Compound; Case; Method; Remark; log10(equilibrium coverage) of the molecularly adsorbed species at 400 °C, as a fraction of sites and with reactions neglected
amorphous SiO2 with 4.1 OH per nm²; "WF6 adsorbed on a full inhibitor layer of bis(dimethylamino)dimethylsilane (bound by SiMe2(NMe2)2 + H* → SiC4H12N* + C2H7N; 2.1 per nm²), 1.45 nm² cell, gas at 10 Pa"; transition-state theory on optB88-vdW//r2SCAN+rVV10; "not checked against measurements; one patch of a glass that a learned potential made; the slab has a lower form; with estimated vibrations"; -8.2